Compound & Symmetry & System & Functional & Result \\
\hline
Cu2ZnGeTe3S & P1 & - & DFT-r2SCAN & net moment 0.00 μB/atom \\
Rb2AgTaS4 & Fddd & - & r2SCAN+rVV10 & calculated band gap 2.81 eV \\
Rb2GeSe3 & C2/m & (010) surface & r2SCAN+rVV10 & surface energy 0.23 J/m2 \\
triclinic KCa$_2$Si$_3$O$_8$(OH) & P-1 & (100) facet & DFT-r2SCAN & ionization energy 6.60 eV \\
monoclinic Rb$_2$TeSe$_4$ & C2/m & - & DFT-HSE06 & calculated band gap 1.66 eV \\
rhombohedral K$_2$Sn(SeO$_4$)$_2$ & R-3m & - & DFT-r2SCAN & shear modulus 23 GPa; Young's modulus 59 GPa \\
Hg4SeS3 & Pmn21 & - & DFT-HSE06 & calculated band gap 0.30 eV \\
tetragonal Fe$_4$Ni$_5$ & I4/mmm & - & DFT-r2SCAN & mean surface energy of the equilibrium shape 2.42 J/m²; flatness of the equilibrium shape 1.04; elongation of the equilibrium shape 1; sphericity of the equilibrium shape 0.95; formation energy of a 5 nm particle 0.119 eV per atom \\
InSbS2 & P21/m & - & r2SCAN+rVV10 & energy of formation -0.52 eV/atom \\
monoclinic Ni$_5$B$_2$ & C2/c & Cl$_{\mathrm{i}}$ & DFT-r2SCAN & change of the cell's net moment with one Cl atom added 0.00 μB \\
tetragonal CuAuSn & I4/mmm & - & DFT-r2SCAN & shear modulus 34 GPa; Young's modulus 93 GPa \\
orthorhombic TiSn$_{15}$O$_{32}$ & Fmmm & - & r2SCANh & calculated band gap with spin-orbit coupling 3.06 eV; density 6.83 g/cm³; energy above competing phases 8 meV/atom \\
La6Ir2Cu & P-31m & (2-1-12) surface & DFT-PBEsol & work function 2.91 eV \\
K2Te3 & Pnma & (411) surface & r2SCAN+rVV10 & surface energy 0.31 J/m2 \\
Mg14HgZnO16 & P4/mmm & - & DFT-HSE06 & calculated band gap 3.04 eV \\
cubic Ag$_2$Zn$_2$F$_7$ & Fd-3m & - & DFT-r2SCAN & density 5.70 g/cm³; energy above competing phases 11 meV/atom; cohesive energy 3.30 eV/atom; states at Fermi level 0.23 per eV per atom \\
monoclinic FeV$_2$O$_6$ & C2/c & - & r2SCAN+U & free energy of adsorbed OH 0.84 eV; overpotential of oxygen evolution 1.09 V; free energy of the step from OH to O 2.32 eV; distance from 1.6 eV of the free energy of the step from OH to O 0.72 eV \\
tetragonal Sc$_4$SbTe$_3$ & I4/mmm & - & DFT-r2SCAN & density 5.56 g/cm³; energy above competing phases 52 meV/atom; cohesive energy 4.44 eV/atom; states at Fermi level 0.58 per eV per atom \\
tetragonal Zn$_4$BeS$_5$ & I-4 & - & DFT-r2SCAN & net moment 0.00 μB/atom \\
Ba2La2O5 & C2/m & - & DFT-HSE06 & calculated least direct gap 4.35 eV \\
hexagonal LuMn$_6$Ge$_6$ & P6/mmm & - & DFT-r2SCAN & net moment 0.00 μB/atom \\
hexagonal YPd$_2$Al$_3$ & P6/mmm & - & DFT-r2SCAN & density 6.07 g/cm³; energy above competing phases -35 meV/atom; cohesive energy 4.75 eV/atom; states at Fermi level 0.37 per eV per atom \\
tetragonal MgHfSb & I4/mmm & - & DFT-r2SCAN & net moment 0.00 μB/atom \\
monoclinic Zr$_2$TiC$_2$ & C2/m & V$_{\mathrm{C}}^{0}$, in the carbon-rich limit & DFT-r2SCAN & defect formation energy 2.33 eV \\